First-principles data

The (010) face of HfCo6Zn5 in Cmmm (film thickness 12.2 Å) was studied in BEEF-vdW, where its electronic DOS in a window of about ±0.2 eV centered on the Fermi energy equals 1.155 states/eV per atom.

Within HSE06, Ge_In in InGaAl2Sb4 in P-42m (1 in every 6 substituted) is found to have an electronic DOS in a window of about ±0.4 eV centered on the Fermi energy of 0.365 states/eV per atom.

Within TASK, the (11-20) face of LaCuS2 in P3m1 (film thickness 8.1 Å) is found to have a theoretical energy band gap of 2.23 eV.

Zn_Al in Hf6PtAl2 in P-62m (1 in every 6 substituted) was studied in HSE06, where its electronic DOS in a window of about ±0.4 eV centered on the Fermi energy equals 0.648 states/eV per atom.

Within r2SCAN, Mn3FeNi2 in P4/mmm (remark: doubtful: it relaxed to a cell whose proportions differ from the given one's by over 8%) is found to have a ΔE_f of -0.16 eV atom⁻¹.

CaZrAs2O8 in C2/m was studied in BEEF-vdW, where its CBM effective mass equals 0.85 m_0.

A two-dimensional (2D) nanosheet of Ni2SeS3 in P-3m1 (2-layer) was studied in HSE06+D3(BJ), where its theoretical energy band gap equals 0.00 eV.

Within LDA, Zr2Pd4ZnAl in P-3m1 is found to have an electronic DOS in a window of about ±0.4 eV centered on the Fermi energy of 0.588 states/eV per atom.

HfSeTe in P3m1 was studied in r2SCAN+D3(BJ), where its a equals 3.856 Å and its length of lattice vector c equals 26.05 Å.

Within HSE03, ZnSe in Pmmn is found to have a theoretical energy band gap of 2.12 eV. Experiment gives ZnSe (zincblende, F-43m) a band gap of 2.67 eV.

Within optB88-vdW, a neutral Al vacancy (site 3 of 3) in Zr2NiAl8 in P4/mmm (44-atom cell, from the pure elements) (remark: doubtful: it includes the strain energy of another functional's geometry) is found to have a defect formation energy of 1.09 eV.

TiIr2Al8 in Immm was studied in PBEsol, where its modulus of rigidity (Hill average) equals 85.13 GPa, its Hill Young's modulus E_H equals 212.0 GPa and its ν (Hill average) equals 0.245.

Within PBEsol, Li_Zn in Ca3Cu2Zn2Sb4 in P-3m1 (1 in every 6 substituted) is found to have a ΔE_sub of -0.92 eV.

Within r2SCAN, a (100) thin film of PtPdZn4 (thickness: approx. 8 Å, indexing: ordered cell, substitution: Ag for outermost Zn) is found to have an electronic DOS in a window of about ±0.2 eV centered on the Fermi energy of 0.275 states/eV per atom.

MgTaIr2 in P4/mmm was studied in PBEsol, where its ΔE_f equals -0.52 eV atom⁻¹.

Co4Pt5Ni4 in P-1 was studied in SOGGA11, where its electronic DOS in a window of about ±0.4 eV centered on the Fermi energy equals 1.291 states/eV per atom, its spin polarization near E_F equals -51.87 % and its largest on-site spin moment equals 1.801 Bohr magnetons.